DFT results

Formula & Symmetry & Case & Functional & Result \\
\hline
(010) V$_2$Ca$_3$O$_7$ surface & Cmc2$_1$ & - & r2SCAN+U & energy change upon CO adsorption on a metal or metalloid ion -0.28 eV \\
(21$\bar{3}$1) VY$_3$O$_6$ surface & R$\bar{3}$ & - & r2SCAN+U & energy change upon CO adsorption on a metal or metalloid ion -1.22 eV \\
(101) Ga$_2$NaKO$_4$ surface & I$\bar{4}$ & - & r2SCAN & energy change upon CO adsorption on a metal or metalloid ion -0.50 eV \\
(112) V$_5$Mg$_8$O$_{16}$ surface & P1 & on: cation, u: V 3 & r2SCAN+U with 3 eV on V & energy change upon CO adsorption on a metal or metalloid ion -0.54 eV \\
(01$\bar{1}$) RhCo$_3$Ca$_6$O$_{12}$ surface & R$\bar{3}$ & - & r2SCAN+U & energy change upon CO adsorption on a metal or metalloid ion -0.37 eV \\
HfV2O6 & Pbcn & (110) surface, on: cation & r2SCAN+U & energy change upon CO adsorption on a metal or metalloid ion -0.73 eV; energy change upon H$_2$O adsorption on a metal or metalloid ion -1.41 eV; adsorption energy difference (CO minus H$_2$O) at a metal or metalloid cation site 0.69 eV \\
(310) V$_2$TiO$_4$ surface & Fd$\bar{3}$m & - & r2SCAN+U & energy change upon CO adsorption on a metal or metalloid ion -1.94 eV \\
V3O5 & P2/c & (310) surface, on: cation & r2SCAN+U & energy change upon CO adsorption on a metal or metalloid ion -1.04 eV \\
(010) Fe$_5$O$_7$ surface & Cm & - & r2SCAN+U & energy change upon CO adsorption on a metal or metalloid ion -0.60 eV \\
(100) Ir$_2$Sr$_3$O$_7$ surface & P2/c & - & r2SCAN & energy change upon CO adsorption on a metal or metalloid ion -0.32 eV \\
(010) GeV$_3$O$_9$ surface & Cc & - & r2SCAN+U & energy change upon CO adsorption on a metal or metalloid ion -0.93 eV \\